DFT results

Q: What does r²SCAN give for BaZn2Ga6 (P4/mmm)?
A: The colour parameter L* is 89, the colour parameter a* is 0.00, the colour coordinate b* is -2 and the C* value in CIELAB color space is 2.

Task: estimate the r2SCAN+rVV10 result for GaBi (gallium bismuthide) (No. 12).
Answer: colour parameter L* 94, colour parameter a* -1, colour coordinate b* 4 and C* value in CIELAB color space 4

Q: What does r²SCAN give for BaPd4CuSb2 (R-3m)?
A: The colour parameter L* is 77, the colour parameter a* is -3, the colour coordinate b* is 9 and the C* value in CIELAB color space is 9.

Q: What does r²SCAN give for the Nb-Sn compound NbSn (No. 198)?
A: The colour parameter L* is 74, the colour parameter a* is 3, the colour coordinate b* is -1 and the C* value in CIELAB color space is 3.